Computed values

| Compound | Case | Theory | Remark | Result |
|---|---|---|---|---|
| rearranged form of α-cristobalite SiO2(101) with NH2, after replacing 4.9 NH2 per nm² by Cl | 1.63 nm² supercell | r2SCAN+rVV10 | from a provisional projection; the surface is metastable, as it has a lower form | initial mean ICOHP of intact Si–O backbonds, surface Si later bonded to 1 added Cl -8.89 eV; average Si-O back-bond ICOHP after surface modification (unbroken bonds, surface Si with 1 added Cl) -8.83 eV |
| gas-phase In(CH$_{3}$)$_{3}$···Zn(C$_{2}$H$_{5}$)$_{2}$ adduct formed prior to ligand exchange to In(C$_{2}$H$_{5}$)(CH$_{3}$)$_{2}$ and Zn(C$_{2}$H$_{5}$)(CH$_{3}$) | 2S+1 = 1 | ωB97X-D3(BJ) | - | distance between the Zn and C atoms that become bonded in the reaction 2.89 Å; Mayer bond index of the Zn-C bond that the reaction creates 0.08 |
| low-density a-InGaZnO$_{4}$ (ρ = 5.53 g/cm³) | O atom (bonded to 2 In and 1 Zn at 1.86 to 2.10 Å), pristine structure from quench run 5 | r2SCAN meta-GGA | such values missed their lab check; a learned potential made the glass | NQCC C_Q for ¹⁷O 4.58 MHz; asymmetry parameter η of the electric field gradient tensor 0.57 |
| COH(ads) → OH(ads) + C(ads) on Rh(211) | - | RPBE//rev-vdW-DF2 | - | forward activation barrier from the adsorbed reactant 1.13 eV |
| surface reaction O$_{2}$(ad) → 2 O(ad) on Ru(0001) with coadsorbed C$_{2}$H$_{5}$ (5.9 nm⁻²) | supercell area of 1.02 nm² | rev-vdW-DF2 | this method missed its lab check on clean surfaces' barriers; an adsorbed state may be short-lived; no saddle was found on the path | maximum energy along the proposed reaction path, relative to the adsorbed reactant 0.01 eV |
| 4-atom Co cluster adsorbed on Si(111) whose top Si atoms each carry one CH$_{3}$ | non-reacted adsorption configuration | rev-vdW-DF2 | the same calculation in r2SCAN+rVV10 missed its lab check; may include a change of the surface itself; an atom lies within the surface; rests on an intact structure that is metastable against reacting with the surface; the flat form isn't level | energy of the heaped or upright form less the flat-lying form 0.68 eV |
| clean Mo(110) surface | one impact of a neutral 15 eV Ar atom, normally incident on a substrate at 0 K, aimed 0.1 Å off the center of the widest hollow among the outermost atoms, along a line 1.56 and 1.72 Å from two top-layer molybdenum atoms, depths from the outermost substrate atom, negative on the vacuum side | r2SCAN molecular dynamics | one trajectory, not a mean | nearest-neighbor distance of the projectile at t = 49.9 fs 1.92 Å; nearest-neighbor distance of the projectile at t = 77.5 fs 2.74 Å; nearest-neighbor distance of the projectile at t = 96.1 fs 3.20 Å; nearest-neighbor distance of the projectile at t = 113.1 fs 3.58 Å; nearest-neighbor distance of the projectile at t = 129.8 fs 3.99 Å; nearest-neighbor distance of the projectile at t = 146.4 fs 4.47 Å |
| amorphous HfO$_{2}$ with 6.7 F/nm² | reaction Hf* + 4 F* + C2H6(g) → Hf vacancy + HfF3(C2H5)(g) + HF(g) at a top Hf atom (originally bonded to 5 F and 1 O), 1.19 nm² supercell | RPBE//r2SCAN+rVV10 | r2SCAN+rVV10 missed its lab check on which materials etch; one patch of a glass that a learned potential made; the surface is metastable, as it has a lower form | total reaction energy per atom removed 3.83 eV |
| gaseous Ga(CH2Ph)Cl2 | name: (benzyl)dichlorogallium | B2GP-PLYP-D3(BJ)//ωB97X-D3(BJ) | - | first vertical ionization energy 8.85 eV |
| amorphous Al$_{2}$O$_{3}$ with 7.2 OH/nm² | reaction Mo(CO)6 → Mo(CO)5* + CO at a full inhibitor layer of ethanol (bound by EtOH + OH* → C2H5O* + H2O; 5.4 per nm²), less one molecule per cell,, supercell area 1.11 nm², p$_{gas}$ = 10 Pa | transition-state theory on ωB97M-V//r2SCAN+rVV10 | not checked against measurements; an unconfirmed saddle; one patch of a glass that a learned potential made; the separated products may be too high; the slab has a lower form; with estimated vibrations | log₁₀ of the net reaction rate per surface site (s⁻¹) at 150 °C, side reactions ignored -31.3; log₁₀ of the net reaction rate per surface site (s⁻¹) at 250 °C, side reactions ignored -25.4; log₁₀ of the net reaction rate per surface site (s⁻¹) at 350 °C, side reactions ignored -21.3 |
| MeCp adlayer on the Ir(211) surface | supercell area of 1.09 nm² | r2SCAN+rVV10//rev-vdW-DF2 | not checked against measurements; a forced packing, past saturation | mean formation energy per adsorbate at 3.7 per nm², against CH$_{4}$(g) and H$_{2}$(g) 5.27 eV |
| solid Zn2(C5H15N2Si)2(Et)2 (C5H15N2Si has SMILES CN(C)[N-][Si](C)(C)C) | molecular crystal, space group P-1, 1 formula unit per primitive cell, an ordered model of a disordered crystal | rev-vdW-DF2 | - | ρ 1.322 g/cc |
| zinc selenide ZnSe | substitutional nickel impurity at the zinc site, N↑ − N↓ equivalent to 2 μB at q = 0 and 1 μB at q = -1 | HISS | such values missed their lab check | reorganisation energy λ for q = 0, starting at the q = -1 equilibrium geometry 0.21 eV; Huang–Rhys factor on the q = 0 potential energy surface, starting from the q = -1 structure 11; effective phonon energy ħΩ in charge state 0, along the 0/-1 configuration coordinate 17 meV; reorganisation energy λ for q = -1, starting at the q = 0 equilibrium geometry 0.21 eV; Huang–Rhys factor on the q = -1 potential energy surface, starting from the q = 0 structure 11; effective phonon energy ħΩ in charge state -1, along the 0/-1 configuration coordinate 17 meV |